Simulation summary

[r2SCAN+U] NiMnTi2O6 in R3: mean on-site force constant Φ_ii of Ni = 171 N/m, mean on-site force constant Φ_ii of Mn = 149 N/m, mean on-site force constant Φ_ii of Ti = 370 N/m, mean on-site force constant Φ_ii of O = 205 N/m